Simulation summary

At the HSE06 ΔSCF on r2SCAN+rVV10 geometries level, a surface O atom (bonded to H and 2 La, and to Si of the adsorbate; donating an H bond to O; 0.2 Å above the adsorbate-free surface's top heavy atom) beside the adsorbed product of the step O-H* + Si2Cl6 → O-Si(SiCl3)Cl2* + HCl (SiCl3 = trichlorosilyl) on (0001)-oriented hexagonal La2O3 with a hydroxylated surface carrying 10.0 OH sites per nm² (surface concentration Γ = 0.83 nm⁻²) (remark: its lab check passed, but had no case like this; one of several forms of this termination; the surface is metastable, as it has a lower form; the substrate's O line converged slowly; the product may have lower forms; a little less sure, as it converged slowly) shows an O 1s binding energy shift relative to the substrate peak of 3.32 eV.